{"formula": "Si", "sg": "Fd-3m", "case": "W on Si's site at the 90° Shockley partial, Burgers vector 1/6⟨112⟩, line along ⟨110⟩, glide plane (111), core structure: glide set, with the double-period reconstruction, one defect per 15.4 Å of line", "xc": "r2SCAN meta-GGA", "remark": "not checked against measurements", "(0/-1) transition level above the bulk valence band maximum for the defect at the dislocation core [eV]": 0.38}
{"formula": "gallium nitride", "sg": "P6₃mc", "case": "Ga-site Cr at an a-type TED, Burgers vector 1/3⟨11-20⟩, line along [0001], glide plane (1-100), core structure: 8 ring, one defect per 10.4 Å of line", "xc": "r2SCAN meta-GGA", "remark": "not checked against measurements", "(+1/0) transition level above the bulk valence band maximum for the defect at the dislocation core [eV]": 1.24, "(0/-1) transition level above the bulk valence band maximum for the defect at the dislocation core [eV]": 1.97, "ε(+1/0) − E_VBM in the bulk [eV]": 1.82}
{"formula": "silicon carbide", "sg": "P6₃mc", "case": "Mg replacing Si at the C-core Frank partial of vacancy type, polytype 4H, Burgers vector b = 1/4[0001], line sense ⟨11-20⟩, fault lying in (0001), best core structure located, defects 12.3 Å apart along the core", "xc": "HSE06 on r2SCAN geometries", "remark": "not checked against measurements", "ε(0/-1) − E_VBM in the bulk [eV]": 0.67, "ε(-1/-2) − E_VBM in the bulk [eV]": 1.15}